## I/Si(100)-(2×1) with I-Si-Si-I dimers, etch step (*Si)2(*SiI)SiI + HI(g) → (*Si)(*SiI)SiI2 + *SiH (HI breaking the Si-Si back bond), 1.18 nm² slab model
transition-state theory on r2SCAN+rVV10 results
remark: this method missed its lab check on barriers; a lower path may exist; includes the strain of a crowded layer
log10 of the rate of crossing the barrier in s⁻¹ (from the gas at 1 Torr, per free site, 25 °C): -45.0
log10 of the rate of crossing the barrier in s⁻¹ (from the gas at 1 Torr, per free site, 250 °C): -24.7
log10 of the rate of crossing the barrier in s⁻¹ (from the gas at 1 Torr, per free site, 600 °C): -13.7
log10 of the rate constant of crossing the barrier in s⁻¹ (from the adsorbed state, 25 °C): -38.8
log10 of the rate constant of crossing the barrier in s⁻¹ (from the adsorbed state, 250 °C): -17.1

## β-Si3N4(0001) bearing 6.0 NH2 groups and 6.0 NH groups per nm², reaction N-AlMe(OiPr)* + NH3 → N-Al(NH2)(OiPr)* + CH4 (co-reactant's ligand exchange; following N-H* + AlMe2(OiPr) → N-AlMe(OiPr)* + CH4; the grafted Al is bonded to one N and two NH2 of the surface), lateral cell area of 1.50 nm²
transition-state theory on rev-vdW-DF2//r2SCAN+rVV10 results
remark: r2SCAN+rVV10 missed its lab check on barriers; a lower path may exist
log10 of the rate of crossing the barrier in s⁻¹ (from the gas at 1 Torr, per free site, 100 °C): -6.5
log10 of the rate of crossing the barrier in s⁻¹ (from the gas at 1 Torr, per free site, 200 °C): -4.5
log10 of the rate of crossing the barrier in s⁻¹ (from the gas at 1 Torr, per free site, 300 °C): -3.1
log10 of the rate of crossing the barrier in s⁻¹ (from the gas at 1 Torr, per free site, 400 °C): -2.1
log10 of the rate constant of crossing the barrier in s⁻¹ (from the adsorbed state, 100 °C): -0.8
log10 of the rate constant of crossing the barrier in s⁻¹ (from the adsorbed state, 200 °C): 2.0

## 4H-SiC(000-1) with bilayer-height steps and H termination away from the reaction site, reaction AlCl3(g) → AlCl2* + Cl* (dissociative adsorption; AlCl2 goes to the Si atom and Cl to the C atom) at an atom of a step's edge and a top atom bonded to it (bare Si and bare C), lateral cell area of 2.62 nm²
transition-state theory on HSE06-D3(BJ)//r2SCAN+rVV10 with a ωB97M-V cluster correction results
remark: r2SCAN+rVV10 missed its lab check on barriers
log10 of the rate of crossing the barrier in s⁻¹ (from the gas at 1 Torr, per free site, 1350 °C): 2.3
log10 of the rate of crossing the barrier in s⁻¹ (from the gas at 1 Torr, per free site, 1600 °C): 2.4
log10 of the rate constant of crossing the barrier in s⁻¹ (from the adsorbed state, 1100 °C): 1.4
log10 of the rate constant of crossing the barrier in s⁻¹ (from the adsorbed state, 1350 °C): 3.3
log10 of the rate constant of crossing the barrier in s⁻¹ (from the adsorbed state, 1600 °C): 4.8

## α-cristobalite SiO2(101) with 4.9 Q3 silanols (single Si-OH) per nm², reaction O-Si(SiCl3)Cl2* + H2O → O-Si(SiCl3)Cl(OH)* + HCl (co-reactant's ligand exchange; following O-H* + Si2Cl6 → O-Si(SiCl3)Cl2* + HCl; the grafted Si is bonded to one O of the surface; SiCl3 = trichlorosilyl), lateral cell area of 1.63 nm²
transition-state theory on ωB97M-V//r2SCAN+rVV10 results
remark: r2SCAN+rVV10 missed its lab check on barriers
log10 of the rate of crossing the barrier in s⁻¹ (from the gas at 1 Torr, per free site, 100 °C): 1.9
log10 of the rate of crossing the barrier in s⁻¹ (from the gas at 1 Torr, per free site, 200 °C): 1.9
log10 of the rate of crossing the barrier in s⁻¹ (from the gas at 1 Torr, per free site, 300 °C): 2.0
log10 of the rate of crossing the barrier in s⁻¹ (from the gas at 1 Torr, per free site, 400 °C): 2.0
log10 of the rate constant of crossing the barrier in s⁻¹ (from the adsorbed state, 100 °C): 5.0
log10 of the rate constant of crossing the barrier in s⁻¹ (from the adsorbed state, 200 °C): 6.5

## 2×1-reconstructed clean Ge(001) surface at −1.5% biaxial in-plane strain, reaction SiH2Cl2(g) → SiHCl2* + H* (dissociative adsorption) at the two atoms of one dimer (bare Ge and bare Ge), lateral cell area of 2.48 nm²
transition-state theory on RPBE//r2SCAN+rVV10 results
remark: r2SCAN+rVV10 missed its lab check on barriers
log10 of the rate of crossing the barrier in s⁻¹ (from the gas at 1 Torr, per free site, 300 °C): -6.2
log10 of the rate of crossing the barrier in s⁻¹ (from the gas at 1 Torr, per free site, 400 °C): -5.1
log10 of the rate of crossing the barrier in s⁻¹ (from the gas at 1 Torr, per free site, 500 °C): -4.3

## (2×1)-reconstructed Si0.5Ge0.5(100) surface with each dimer atom terminated by one hydrogen atom, etch step (*GeH)(*Si)2SiF + HF(g) → (*GeH)(*Si)SiF2 + *SiH (HF breaking the Si-Si back bond), reacting Si initially bonded to F (1.62 Å), Si (2.35 Å), Si (2.36 Å) and Ge (2.46 Å), breaking the 2.36 Å bond, cell area 1.22 nm²
transition-state theory on HSE06-D3(BJ)//r2SCAN+rVV10 with a ωB97M-V cluster correction results
remark: r2SCAN+rVV10 missed its lab check on barriers; one random arrangement of the alloy
log10 of the rate of crossing the barrier in s⁻¹ (from the gas at 1 Torr, per free site, 25 °C): -19.3
log10 of the rate of crossing the barrier in s⁻¹ (from the gas at 1 Torr, per free site, 250 °C): -9.7
log10 of the rate of crossing the barrier in s⁻¹ (from the gas at 1 Torr, per free site, 600 °C): -4.5
log10 of the rate constant of crossing the barrier in s⁻¹ (from the adsorbed state, 25 °C): -15.2
log10 of the rate constant of crossing the barrier in s⁻¹ (from the adsorbed state, 250 °C): -3.3
log10 of the rate constant of crossing the barrier in s⁻¹ (from the adsorbed state, 600 °C): 3.0

## chlorinated (-111)-oriented slab of monoclinic HfO2 with 9.2 × 10¹⁴ chlorine atoms per cm², ligand transfer Cl* + BBr3 → Br* + BClBr2, which hands Br to a top Hf atom (originally bonded to 4 O and 3 Cl), A = 1.31 nm² per surface cell
transition-state theory on RPBE//r2SCAN+rVV10 results
remark: r2SCAN+rVV10 missed its lab check on barriers; a lower path may exist; includes the strain of a crowded layer
log10 of the rate of crossing the barrier in s⁻¹ (from the gas at 1 Torr, per free site, 150 °C): -22.4
log10 of the rate of crossing the barrier in s⁻¹ (from the gas at 1 Torr, per free site, 250 °C): -18.0
log10 of the rate of crossing the barrier in s⁻¹ (from the gas at 1 Torr, per free site, 350 °C): -15.0